First-principles data

crystal	space group	theory	VRH shear modulus G [GPa]	aggregate Young's modulus Y (VRH) [GPa]	second-order elastic constant C11 [GPa]	second-order elastic constant C12 [GPa]	second-order elastic constant C13 [GPa]	second-order elastic constant C33 [GPa]
NiRuGe₂	#123	PET-OMat-S (machine-learned potential)	32.87	92.42	230.7	117.2	139.4	218.8